Computed values

Compound  Case  Method  Result
C2H4 adsorbed on bare Ni(111)  coverage 1.20 per nm², intact  vdW-DF2  d_min(C_ads-Ni_surf) 2.19 Å
CH3CH(CH3)NC(CH2)NCH(CH2)CH2 adsorbed on Ni/Si-terminated NiSi(010) (axes b < a < c)  -  rev-vdW-DF2  d_min(C–Ni), adsorbate C to surface Ni 2.02 Å; d_min(N–Si), adsorbate N to surface Si 1.77 Å; d_min(C–Si), adsorbate C to surface Si 1.92 Å; longest C-C bond length in the adsorbate 1.54 Å; maximum C-N bond length within the adsorbate 1.48 Å